Simulation summary

formula	space group	system	theory	remark	result
Hf3SSe5	P3m1	-	PBE+D3(BJ)	doubtful: the gap is so narrow that the bands may be inverted	harmonic average of the effective mass of holes over crystal directions 0.252 m₀
W4S3Se5	P3m1, trigonal	-1% biaxial strain in the (0001) plane	PBE+D3(BJ)	-	harmonic average of the effective mass of holes over crystal directions 1.045 m₀; strain energy E_s 3.231 meV per atom; mean in-plane normal stress in the tension-positive convention -2.686 GPa
KYTi2O6	Amm2, orthorhombic	-	GGA-PBE	-	harmonic average of the effective mass of holes over crystal directions 1.415 m₀
Mg4GeSiO8	P3m1, trigonal	-0.8% uniaxial strain along [0001]	GGA-PBEsol	-	harmonic average of the effective mass of holes over crystal directions 3.443 m₀; strain energy E_s 0.705 meV per atom; uniaxial stress (+ tensile, − compressive) -2.403 GPa
Hf2ZrS6	P-3m1, trigonal	+1.5% shear strain between [11-20] and [1-100]	optB88-vdW	-	harmonic average of the effective mass of holes over crystal directions 0.709 m₀; strain energy E_s 0.943 meV per atom; σ_shear 0.911 GPa
BiSbO4	P21/c, monoclinic	-1.5% biaxial strain in the (001) plane	GGA-PBEsol	-	harmonic average of the effective mass of holes over crystal directions 1.150 m₀; strain energy E_s 2.943 meV per atom; mean in-plane normal stress in the tension-positive convention -1.790 GPa
La3Ti2N3O4	I-4m2, tetragonal	-1.5% uniaxial strain along [001], other dimensions held	GGA-PBEsol	-	harmonic average of the effective mass of holes over crystal directions 0.530 m₀; strain energy E_s 2.977 meV per atom; uniaxial stress (+ tensile, − compressive) -4.669 GPa
YGaAl4N6	Cm, monoclinic	+1.5% biaxial strain in the (100) plane	GGA-PBEsol	doubtful	harmonic average of the effective mass of holes over crystal directions 1.694 m₀